{"compound": "tetragonal AlGeNaSe4", "space_group": "I-4", "method": "mBEEF", "remark": "doubtful: it relaxed to a cell whose proportions differ from the given one's by over 8%", "ΔE_f [eV/atom]": -0.8}
{"compound": "Y3GaSe2", "space_group": "C2/m", "method": "r2SCAN meta-GGA", "ΔE_f [eV/atom]": -1.6}
{"compound": "tetragonal MnPt9Y2", "space_group": "I4/mmm", "method": "GGA-PBEsol", "remark": "not the ground state", "ΔE_f [eV/atom]": -0.7}
{"compound": "tetragonal Al2AuLiSe4", "space_group": "I-42m", "method": "BLYP", "ΔE_f [eV/atom]": -1.0}